crystal, space group, system, method, remark, electron affinity [eV]
VMoO5, Cm, "(010) surface, 3.7 Å film", HSE06, -, 4.8
K2LiInAs2 (110), Cmce, 4.9 Å film, HSE12s, -, 2.4
Mg3HfTi2N6, C2/m, "(010) surface, 9.2 Å film", PBEsol, -, 3.4
BaVSn2F8, P-1, "(010) surface, 11.0 Å film", HISS, -, 2.0
LiVSe2 (11-20), R3m, 13.4 Å film, LDA, -, 4.5
Sr2NH (11-20), R-3m, 13.2 Å film, r²SCAN+rVV10, -, 1.4
TeO3, -, sheet, HLE17, -, 8.5
Sr3Al2Ge4, C2/m, "(110) surface, 7.9 Å film", HSE06, -, 2.9
Y2AuCuSi2, P-6m2, "(11-20) surface, 4.2 Å film", HSE06, doubtful: this k-mesh is coarse for a metal, 3.5
ordered Ga0.2Al0.8As (100), I-4m2, 8.0 Å film, vdW-DF3-opt2, -, 4.3
BaScAuTe3 (110), Cmcm, 8.3 Å film, LDA, -, 3.7
Sr2BeP2 (100), Cmc2_1, 5.9 Å film, PBEsol, -, 2.9